Simulation summary

CoNiGe4 in P4/mmm, no. 123; PET-OMat-S (machine-learned potential); volume 15.2 Å³ per atom
W2Re in Fmmm, no. 69; r²SCAN; density of states within about 0.4 eV of the Fermi level 0.698 states/eV per atom
Pd2SiGe in P21/c, no. 14, superlattice, 2/2 stacking; PET-OMat-S (machine-learned potential); energy of formation -0.49 eV per atom
In2SeS, atomically thin sheet, bilayer, one layer rotated by 180°, Se at the hollow site; PBE+D3(BJ) (remark: doubtful); ionization potential 6.02 eV